DFT results

| compound | symmetry | system | functional | remark | result |
|---|---|---|---|---|---|
| a (001) superlattice of anatase TiO2 and HfO2 | - | 2 and 2 cation planes in turn, stress-free, space group P21/m, the ideal anatase cell's axes a ≤ b, single domain at 0 K and fixed strain | r2SCAN+rVV10 with PBEsol's Born charges and ε∞ | this method missed its lab check | smallest principal static dielectric constant εs,min 12.4; median eigenvalue of the static permittivity tensor εs 27.1; largest principal zero-frequency dielectric constant 46.0 |
| TiN(100) (clean surface) | - | reaction Ru(tmm)(CO)3 → Ru(tmm)(CO)2* + CO* (Ru(tmm)(CO)3 = tricarbonyl(trimethylenemethane)ruthenium) at a full inhibitor layer of N,N-dimethylaniline (bound by PhNMe2 → C8H10N* + ½ H2; 2.2 per nm²), lateral cell area: 1.78 nm² | rev-vdW-DF2//r2SCAN+rVV10 | not checked against measurements | ΔE‡ relative to the separated reactants 1.67 eV; transition-state destabilization by the inhibitor (positive if raised), inhibited minus uninhibited surface at their respective best sites 1.97 eV; adsorbed-product state energy with respect to the isolated reactants 0.84 eV |
| HfZrO4 | Pc, monoclinic | Si replacing Hf paired with an interstitial H atom, ordered alloy, ground-state structure in each charge state | DFT-HSE06 | not checked against measurements | Fermi level above EV at which the stable charge state changes between +1 and -1, for a hydrostatic volume change of -1.5% 3.731 eV; Fermi level above EV at which the stable charge state changes between +1 and -1, for a hydrostatic volume change of +1.5% 3.561 eV; CTL (+1/-1) referenced to the valence band edge, -2% in-plane biaxial strain on (001) 3.822 eV; CTL (+1/-1) referenced to the valence band edge, +2% in-plane biaxial strain on (001) 3.518 eV; Fermi level above EV at which the stable charge state changes between +1 and -1, at -1% strain under uniaxial stress along [100] 3.602 eV; Fermi level above EV at which the stable charge state changes between +1 and -1, at +1% strain under uniaxial stress along [100] 3.685 eV |
| a-In–Ga–Zn–O with cation ratio In:Ga:Zn = 2:2:1 | - | O atom (bonded to 1 In, 1 Ga and 1 Zn at 1.86 to 2.15 Å), pristine, quenched model 5 | DFT-r2SCAN | such values missed their lab check; a learned potential made the glass | ¹⁷O C_Q 5.97 MHz; electric-field-gradient (EFG) asymmetry η 0.71 |
| single Co impurity atom in a borosilicate glass of composition four B to 15 Si | - | energetically preferred site of each cell, arithmetic mean over cells | HSE06 on r2SCAN geometries | not checked against measurements; the glass is a bond-switching model | trap level Et − Ev (1+/2+) 2.73 eV; trap level Et − Ev (0/1+) 5.05 eV; trap level Et − Ev (1−/0) 5.61 eV |
| bare Mo(110) slab | - | reaction Mo(PhEt)2 → Mo(PhEt)* + PhEt* (Mo(PhEt)2 = bis(ethylbenzene)molybdenum), lateral cell area: 1.12 nm² | optB88-vdW//r2SCAN+rVV10 | r2SCAN+rVV10 missed its lab check on barriers; a higher saddle may lie on the way; crowded by its periodic images; the adsorbed molecule has a nearly broken bond; the saddle may be that of another motion | activation barrier relative to the adsorbed state 0.30 eV |
| bare W(110) slab | - | full inhibitor layer of (dimethylamino)dimethyl(octyl)silane (bound by SiMe2(nOct)(NMe2) → SiC11H26N* + CH3*), grafting density 1.3 molecules/nm², 1.48 nm² simulation cell | r2SCAN+rVV10 | this form may be reached only by further steps | vacuum level relative to the Fermi level, E_vac − EF 3.19 eV |
| surface decomposition of C2H6* to C2H5* + H* on the Si termination of tetragonal-phase MoSi2(112) | - | - | RPBE//rev-vdW-DF2 | - | Ea,app (from the gas-phase reactant) 1.65 eV |